Calculated properties

Task: estimate the TASK on r2SCAN geometries result for Fd-3m Ge_(1−x)Zn_x with x = 0.781% (3.4×10²⁰ substitutional Zn atoms per cm³) (periodic dopants in charge state q = 0, undoped lattice parameters from r2SCAN, w/o SOC, CB edge taken as Ec(L)) (remark: not checked against measurements).
Answer: shift caused by doping in the lowest of the levels split from the top of the valence band -0.549 eV, spectral weight w of the lowest-lying state split from the VB edge 10 %, shift caused by doping in the second lowest of the levels split from the top of the valence band 0.141 eV and VBM spectral weight (second split component from the bottom) 89 %

Task: estimate the DD-r2SCAN result for the Sc_Mg–F_O complex in B1 MgO (most stable geometry for each charge state) (remark: the spin is unsure; the supercell may bias an open shell's anisotropy; not checked against measurements).
Answer: lowest eigenvalue of the elastic dipole tensor in charge state 0 (positive for lattice expansion) 9.4 eV, intermediate eigenvalue of the elastic dipole tensor in charge state 0 (positive for lattice expansion) 12.6 eV and highest principal component of the elastic dipole tensor, P_max (charge state 0, positive for expansion of the host) 21.5 eV

Task: estimate the PBEsol with a finer k-mesh on r2SCAN+rVV10 geometries result for (001)-oriented polar orthorhombic Hf0.5Zr0.5O2 (space group Pca2_1) between short-circuited (110)-oriented tungsten electrodes (8 cation planes thick, ordered alloy, bcc W strained to fit the film, abrupt single-domain model, polarization counted from cubic fluorite, with Sc in place of all the outermost cations and 1/2 O removed for each outermost cation at its top interface, at the top electrode) (remark: the same calculation in r2SCAN+rVV10 missed its lab check; includes any change in the interface's bonding).
Answer: ferroelectric modulation of the electron barrier height (polarisation away from minus towards the electrode) 1.44 eV

Q: What does harmonic transition-state theory on rev-vdW-DF2 give for the reaction Ir(acac)(CO)2* → Ir(CO)2* + acac* on Ir(211) precovered with 1.6 acac per nm² (1.82 nm² cell, acac: acetylacetonate) (remark: this method missed its lab check on clean surfaces' barriers; the layer rearranges into a higher form than its reference, and a lower one may exist; the layer has a lower arrangement that the search missed; the barrier may be too high, as the path starts above the reactants' lowest state; the search may have missed a lower arrangement of the layer; may be too fast, as any rise to the separated fragments isn't counted)?
A: The log10 k_fwd (s⁻¹) at 200 °C is 8.8, the log10 k_fwd (s⁻¹) at 300 °C is 9.4 and the log10 k_fwd (s⁻¹) at 400 °C is 9.8.

Q: What does harmonic transition-state theory on optB88-vdW//rev-vdW-DF2 give for the reaction Pt(MeCp)(CH3)* → Pt(MeCp)* + CH3* on Pt(111) (remark: the same calculation in rev-vdW-DF2 missed its lab check on barriers; an adsorbate's ring lies on the surface, and has nearly left its metal)?
A: The log10 k_fwd (s⁻¹) at 200 °C is 6.4, the log10 k_fwd (s⁻¹) at 300 °C is 7.5 and the log10 k_fwd (s⁻¹) at 400 °C is 8.3.

Task: estimate the r2SCAN+rVV10 result for the band of the torsion of SH bonded to Ge (one mode per cell) at the reacting site before the step S-H* + HfCl4 → S-HfCl3* + HCl on Ge(100)-(2×1) with 0.5 ML SH and 0.5 ML H (one of each on every dimer, SH all on one side of the row) (lateral cell size 1.3 nm²) (remark: not checked against measurements).
Answer: infrared intensity I⊥ (per cell, field perpendicular to the surface plane) 1.0 km/mol

Q: What does DFT-r2SCAN give for the H_i–Al_Zr complex in HfZrO4 (Pc, no. 7) (total magnetic moment 1 μB for q = -1 and 0 μB for q = -2, metastable configuration at q = -1) (remark: one charge is never the lowest (negative U); the host also self-traps holes; such barriers missed their lab check, and real ones can be far lower)?
A: The non-radiative hole-capture barrier by Marcus theory, starting from charge state -2 is 0.00 eV.

Task: estimate the HSE06 on r2SCAN geometries result for an O atom (bonded to 2 In, 1 Ga and 1 Zn; 3.42 Å from the defect) at an O vacancy with one H 3.4 Å away (charge -1; as H on metal; the missing O was bonded to 3 In and 1 Ga; the metals nearest to the vacant site are Ga at 1.5 Å, Zn at 1.9 Å, Ga at 2.2 Å, Zn at 3.2 Å and Ga at 3.3 Å) in glassy InGaZnO4 (remark: such values missed their lab check; a learned potential made the glass; metals trap two of the electrons, and in HSE06 such forms are almost never as stable as charge +1; the sign means little, as η is near 1).
Answer: C_Q(¹⁷O) 2.18 MHz

Q: What does DFT (LDA) give for a SnSSe/ZrS2 van der Waals bilayer in AbC BcA stacking, upper SnSSe layer with Se facing ZrS2, S facing vacuum and Sn in between (stacking listed bottom to top, anions in uppercase, layers strained to a common in-plane lattice constant) (remark: not checked against measurements)?
A: The E_rel (reference: AbC AbC stacking) is 23.80 meV per unit cell, the interlayer gap Δz between the interfacial atomic planes is 2.948 Å, the electrostatic potential difference (vacuum above minus vacuum below) is -343.9 mV, the interlayer C-mode frequency (rigid-layer approximation) is 11.6 1/cm and the LB mode frequency (rigid-layer approximation) is 35.1 1/cm.

Task: estimate the CCSD(T)//ωB97X-D3(BJ) result for the process e⁻ + BCl2(acac)(g) → BCl2(g) + acac⁺(g, rearranged) + 2 e⁻ (acac: acetylacetonato) (remark: not checked against measurements).
Answer: minimum energy thermochemically required for the reaction at 0 K 14.11 eV

Task: estimate the B2GP-PLYP-D3(BJ)//ωB97X-D3(BJ) result for the gas-phase dissociation TaCl3(OiPr)2 → TaCl3(OiPr) + OiPr (remark: not checked against measurements).
Answer: bond dissociation energy at 0 K 4.56 eV

Task: estimate the r2SCAN on PBEsol geometries result for amorphous W60B15N25 (melt-quenched) (remark: some light atoms bonded to each other; a learned potential made the glass).
Answer: approximate tungsten share of the summed partial densities of states at the Fermi energy 92 %, approximate boron share of the summed partial densities of states at the Fermi energy 3 % and approximate nitrogen share of the summed partial densities of states at the Fermi energy 5 %